Calculated properties

| crystal | symmetry | theory | remark | static dielectric constant κ |
|---|---|---|---|---|
| rhombohedral K3RbBeP2 | R3m, no. 160 | PBEsol | doubtful | 9 |